Q: What does PBE0-D3(BJ) on r2SCAN+rVV10 geometries give for the reaction Nb-O + H2S → Nb-SH + H-O of one molecule with one Nb-O bond in Nb2O5 glass (scission of one 1.83 Å bond chosen for its low-energy product, with 5 O around the attacked niobium and 2 Nb subtending 109° at the leaving oxygen) (remark: a learned potential made the glass)?
A: The calculated Γ-point band gap of the cell before the molecule is introduced is 5.09 eV and the calculated cell bandgap at the Γ point with the molecule adjacent, prior to reaction is 4.77 eV.

Task: estimate the PBE0-D3(BJ) on r2SCAN+rVV10 geometries result for the reaction Si-O + CH3OH → Si-OCH3 + H-O of one molecule with one Si-O bond in Zn2SiO4 glass (reaction at Si in 4-fold O coordination, cleaving a representative 1.62 Å bond to O that is linked to 1 Si and 2 Zn at 120° and 141° to the cleaved bond) (remark: a learned potential made the glass; leaves out any barrier to the bond's final parting).
Answer: calculated Γ-point band gap of the cell at the transition state 4.39 eV

Q: What does r2SCAN+rVV10 give for the reaction Zn-O + NH3 → Zn-NH2 + H-O of one molecule with one Zn-O bond in InGaZnO4 glass (at a single typical bond 2.01 Å long, where the attacked zinc has 4 Zn–O bonds and the leaving oxygen has 2 O–Zn and 2 O–In bonds, the reacting one at 107°, 118° and 127° to the others) (remark: a learned potential made the glass; the molecule falls apart with next to no barrier)?
A: The calculated band gap Eg of the simulation cell (Γ point, product) is 1.37 eV.

Task: estimate the PBE0-D3(BJ) on r2SCAN+rVV10 geometries result for the reaction La-O + H2 → La-H + H-O of one molecule with one La-O bond in La2Si2O7 glass (attack at the La of one LaO8 unit, on a typical 2.43 Å bond whose leaving O is linked to 1 Si and 2 La at 108° and 157° to it) (remark: a learned potential made the glass).
Answer: calculated Γ-point band gap of the cell before the molecule is introduced 6.59 eV and calculated cell bandgap at the Γ point with the molecule adjacent, prior to reaction 6.65 eV

Task: estimate the PBE0-D3(BJ) on r2SCAN+rVV10 geometries result for the reaction Hf-O + H2S → Hf-SH + H-O of one molecule with one Hf-O bond in HfO2 glass (one bond chosen as representative, 2.48 Å long, coordination 7 O at the attacked Hf and 3 Hf at the leaving O, angles to the bond at that O 96° and 138°) (remark: a learned potential made the glass; the molecule falls apart with no barrier; the attacked bond doesn't fully break).
Answer: calculated band gap Eg of the simulation cell (Γ point, product) 6.15 eV